First-principles data

| Formula | Symmetry | System | Theory | Remark | Binding energy to the dislocation (positive = attractive) for a mid-gap Fermi level, charge state +1 at the core and +3 in the bulk [eV] | Dislocation binding energy of the defect with charge +3, positive if attractive [eV] | Dislocation binding energy of the defect with charge +1, positive if attractive [eV] |
|---|---|---|---|---|---|---|---|
| silicon carbide | No. 186 | substitutional Cl on the C site at the Si core of the basal 90° Shockley partial dislocation, 4H polytype, Burgers vector 1/3⟨1-100⟩, line along ⟨11-20⟩, glide plane (0001), core structure: glide set, with the single-period reconstruction, one defect per 12.3 Å of line | HSE06 on r²SCAN geometries | the same calculation in r2SCAN missed its lab check in Si; an electronic state is unsure | 1.70 | 1.40 | 2.63 |